First-principles data

When a scandium atom occupying a hafnium lattice site (Sc_{Hf}) in hafnium dioxide (space group Pca21) (charge +1, spin 1, about C1 symmetry, nucleus: O with 3 Hf at 2.02 to 2.22 Å, 2.57 Å from the atom with the most spin) is calculated with r²SCAN on HSE06 geometries (remark: a lower, rearranged state exists; the electron may be partly the host's own), the quadrupole coupling eQVzz/h of ¹⁷O is 1.98 MHz and the net spin on the atom (in its Voronoi cell) is 0.107 electrons.